| compound | space group | system | theory | remark | isotropic ¹⁷⁷Hf hyperfine coupling a [MHz] | axial ¹⁷⁷Hf hyperfine coupling b (A∥ = a + 2b) [MHz] |
|---|---|---|---|---|---|---|
| monoclinic HfO2 | P21/c | C on O's site next to Sr on Hf's site, charge -1, spin 1/2, on the O site with 3 Hf at a mean 2.08 Å, about C1 symmetry, nucleus: Hf with 7 O at 2.04 to 2.23 Å, 3.11 Å from the atom with the most spin | PBEsol on HSE06 geometries | the isotropic part lacks core polarization | 26.6 | 1.95 |
| hafnium zirconate (HfZrO4) | Pc | defect pair of substitutional Al on the Zr site and substitutional Si on the Hf site, polar orthorhombic phase, Hf and Zr in alternate (001) planes, charge 0, spin 1/2, about C1 symmetry, nucleus: Hf with 7 O at 2.09 to 2.25 Å, 3.66 Å from the atom with the most spin | HSE06 | a lower, rearranged state exists; the isotropic part lacks core polarization | -7.25 | 0.23 |
| hafnon (hafnium(IV) silicate) | - | substitutional Fe on the Hf site, charge +1, spin 7/2, about C1 symmetry, nucleus: Hf with 8 O at 2.06 to 2.30 Å, 3.84 Å from the atom with the most spin | r2SCAN on HSE06 geometries | hardly checked against measurements for such a metal; the isotropic part lacks core polarization | -2.35 | -0.12 |